{"compound": "GaN(0001) contacted by HfRh", "method": "r2SCAN", "interfacial energy σ [J m⁻²]": 0.94}
{"compound": "cubic YSe(100)/cubic ZnS(110) stack", "method": "r2SCAN+rVV10 with HSE06 band edges", "remark": "this method failed a lab check: a barrier's change between two metals on one substrate", "Schottky barrier to the conduction band [eV]": 0.89, "Schottky barrier to the valence band [eV]": 2.52}
{"compound": "amorphous Ge0.8Hf0.2O2 on GaN", "method": "r2SCAN with hybrid band edges", "remark": "a learned potential made the glass; this method failed a lab check: barrier for electrons", "CBO (insulator − the semiconductor) [eV]": 1.629}
{"compound": "monoclinic Ag₂ZnSiO₄(010) on a tetragonal ZrO₂(100) substrate", "method": "r2SCAN+rVV10 with HSE06 band edges", "VBO (film − the substrate) [eV]": 0.76, "CBO (film − the substrate) [eV]": -2.75}
{"compound": "Sc(0001)/C49-type TiSi₂(001) interface", "method": "r2SCAN+rVV10", "interlayer distance at the interface [Å]": 1.91}
{"compound": "tetragonal TaP(101)/hexagonal InGaO₃(101̄0) stack", "method": "r2SCAN+rVV10 with HSE06 band edges", "remark": "this method failed a lab check: a barrier's change between two metals on one substrate", "Schottky barrier to the conduction band [eV]": 0.36, "Schottky barrier to the valence band [eV]": 2.94}
{"compound": "4H-SiC(0001̄) contacted by Pt", "method": "r2SCAN", "interfacial energy σ [J m⁻²]": -1.74}
{"compound": "film of orthorhombic SrSnO₃(010) on tetragonal HfO₂(001)", "method": "r2SCAN+rVV10", "ideal work of separation [J m⁻²]": 1.65, "closest atomic contact across the interface [Å]": 1.97, "interfacial dipole [eV]": -0.76}